PbThBr<sub>6</sub> (lead thorium bromide) (space group P-6) was studied in r2SCAN+rVV10, where its volume equals 31 Å^3/atom.